Computed values

r²SCAN gives Hf₂NiPd (C2/m) (remark: metallic, and in good metals electrons carry most of the heat) a Pugh ratio (K/G) of 3.76, a longitudinal sound velocity of 4.16 km/s, a transverse wave speed cT of 1.84 km/s, a Debye velocity of 2.08 km/s, a Debye characteristic temperature of 240 K and an amorphous limit of the lattice thermal conductivity of 0.65 W/(m K).